UCr5P3 (#11), (100) face, Cr-terminated, with P and Cr beneath by DFT (r2SCAN) -> moment within spheres of topmost atoms (Cr) 3.63 μB, moment within spheres of topmost atoms (U) 2.30 μB